Simulation summary

compound	space group	system	functional	remark	calculated bandgap energy [eV]	measured
Ti2GeAsTe2	P-4m2	at the lattice parameters of Ti2SiAsTe2	SCAN+rVV10	-	0.00	-
strontium monosilicide	R-3m	at the lattice parameters of SrAl	LDA	-	0.00	-
InGa2BAs3P	Cm	-	PBEsol	doubtful: the gap is so narrow that the bands may be crossed or inverted	0.05	-
SbRuO3	R3c	-	HSE06	doubtful: it relaxed to a cell whose proportions differ from the given one's by over 8%	0.00	-
KRbLi2ZrTe4	P2	-	DD-RSH-CAM	-	3.02	-
NbWCN	Pmn21	-	HSE06	-	0.00	-
Ti3VC2N2	Cmmm	-	r2SCAN	-	0.00	-
zinc germanate	Pbam	at the lattice parameters of Zn2SiO4	HSE06	-	3.97	unstrained Zn2GeO4 (R-3): band gap = 4.68 eV
ZrTiSe6	Pm	-	GFN1-xTB (tight binding)	-	0.00	-
MgHgS2	Cm	-	N12	-	1.38	-
Ca2RuRhGe2	P-4m2	-	PBEsol+SOC	-	0.00	-
NiPtAg2O4	P2/m	uniaxial strain ∥ [010]: +3%	LDA	-	0.00	-